First-principles data

Calculations on one impact of a neutral 50 eV Ar atom on a-Al2O3 with F (reconstructed) (0° incidence, aimed 0.1 Å from the midpoint of the widest opening between the uppermost atoms, line of flight 0.39 Å from an Al atom lying 1.4 Å beneath the top and 1.55 Å from an O atom lying 0.9 Å beneath the top, T_slab = 0 K) with r2SCAN molecular dynamics (remark: the slab is thin for this impact; one trajectory, not a mean; a learned potential made the glass) yield a final kinetic energy of the remaining atoms after 264 fs of 10.29 eV, a potential energy change at the end of the simulation (264 fs) of 18.06 eV and an energy transferred to the surrounding solid, modelled by damping, over the full 264 fs trajectory of 19.67 eV.

With r2SCAN molecular dynamics, we obtain for one impact of a neutral 25 eV Ar atom on clean m-HfO2(-111) (incidence at 55° to the normal, projectile path 1.80 Å from Hf 1.2 Å under the surface top and 1.58 Å from O 0.4 Å under the surface top, 0 K slab) (remark: one trajectory, not a mean) a final kinetic energy of the remaining atoms after 235 fs of 7.28 eV, a potential energy change at the end of the simulation (235 fs) of 8.56 eV and an energy transferred to the surrounding solid, modelled by damping, over the full 235 fs trajectory of 3.12 eV.

Calculations on one impact of a neutral 25 eV Xe atom on initially clean buckled-dimer Si(100)-p(2×2) with 13.5 F atoms added per nm² (polar angle 0°, aim 0.1 Å from highest Si, trajectory clearing an F at 0.8 Å above the top by 1.30 Å and an F at 0.6 Å above the top by 1.50 Å, T_slab = 0 K) with r2SCAN molecular dynamics (remark: the slab is thin for this impact; one trajectory, not a mean) yield a final kinetic energy of the remaining atoms after 623 fs of 3.32 eV, a potential energy change at the end of the simulation (623 fs) of 9.21 eV and an energy transferred to the surrounding solid, modelled by damping, over the full 623 fs trajectory of 11.58 eV.

With r2SCAN molecular dynamics, we obtain for one impact of a neutral 50 eV Ar atom on O/Mo(110) (2×1), θ = 0.5 ML, threefold-hollow adsorption (incident at 75° from the normal, on a line that passes 1.77 Å from O 1.1 Å above the top and 0.94 Å from O 1.1 Å above the top, slab at 0 K) (remark: one trajectory, not a mean) a final kinetic energy of the remaining atoms after 217 fs of 1.90 eV, a potential energy change at the end of the simulation (217 fs) of 3.02 eV and an energy transferred to the surrounding solid, modelled by damping, over the full 217 fs trajectory of 1.44 eV.

With r2SCAN molecular dynamics, we obtain for one impact of a neutral 5 eV Cl atom on β-Si3N4(0001) (clean, reconstructed surface) (at normal incidence, lateral offsets 1.78 Å from N (0.8 Å down from the top) and 0.46 Å from Si (1.9 Å down from the top), surface at 0 K) (remark: the total energy wasn't well conserved; one trajectory, not a mean) a final kinetic energy of the remaining atoms after 257 fs of 1.72 eV, a potential energy change at the end of the simulation (257 fs) of -0.23 eV and an energy transferred to the surrounding solid, modelled by damping, over the full 257 fs trajectory of 3.63 eV.

With r2SCAN molecular dynamics, we obtain for one impact of a neutral 5 eV F atom on bare a-InGaZnO4 surface (normal incidence, aimed 0.1 Å from the highest In atom, on a line passing 1.69 Å from O at the top and 0.10 Å from In 1.2 Å below the top, slab at 0 K) (remark: the total energy wasn't well conserved; one trajectory, not a mean; a learned potential made the glass) a final kinetic energy of the remaining atoms after 182 fs of 1.86 eV, a potential energy change at the end of the simulation (182 fs) of 2.60 eV and an energy transferred to the surrounding solid, modelled by damping, over the full 182 fs trajectory of 0.09 eV.

With r2SCAN molecular dynamics, we obtain for one impact of a neutral 50 eV Ar atom on bare Cu(111) slab (incidence: normal, aim offset: 0.1 Å from the highest Cu, impact parameters: 0.10 Å (Cu, top) and 1.36 Å (Cu, 2.1 Å below top), slab: 0 K) (remark: one trajectory, not a mean) a final kinetic energy of the remaining atoms after 531 fs of 5.89 eV, a potential energy change at the end of the simulation (531 fs) of 10.97 eV and an energy transferred to the surrounding solid, modelled by damping, over the full 531 fs trajectory of 28.03 eV.

Calculations on one impact of a neutral 50 eV Ar atom on clean (100) surface of MgO (incident along the normal, aimed at a point 0.1 Å from the highest Mg atom, on a line that passes 0.10 Å from Mg at the top and 0.09 Å from O 2.1 Å below the top, slab at 0 K) with r2SCAN molecular dynamics (remark: one trajectory, not a mean) yield a final kinetic energy of the remaining atoms after 326 fs of 11.93 eV, a potential energy change at the end of the simulation (326 fs) of 11.61 eV and an energy transferred to the surrounding solid, modelled by damping, over the full 326 fs trajectory of 24.34 eV.

With r2SCAN molecular dynamics, we obtain for one impact of a neutral 15 eV Ar atom on freestanding monolayer h-BN (incident along the normal, aimed at a point 0.1 Å from the middle of the widest gap between the top atoms, on a line that passes 1.35 Å from N at the top and 1.38 Å from B at the top, slab at 0 K) (remark: one trajectory, not a mean) a final kinetic energy of the remaining atoms after 152 fs of 7.17 eV, a potential energy change at the end of the simulation (152 fs) of 6.17 eV and an energy transferred to the surrounding solid, modelled by damping, over the full 152 fs trajectory of 0.41 eV.

Calculations on one impact of a neutral 50 eV Ar atom on clean Si0.5Ge0.5(100)-p(2×2) surface with buckled dimers (incidence at 75° to the normal, projectile path 1.37 Å from Ge 1.4 Å under the surface top and 1.78 Å from Si 0.9 Å under the surface top, 0 K slab) with r2SCAN molecular dynamics (remark: the error in the total energy is over a tenth of the energy lost; one trajectory, not a mean) yield a final kinetic energy of the remaining atoms after 264 fs of 1.22 eV, a potential energy change at the end of the simulation (264 fs) of 1.35 eV and an energy transferred to the surrounding solid, modelled by damping, over the full 264 fs trajectory of 0.71 eV.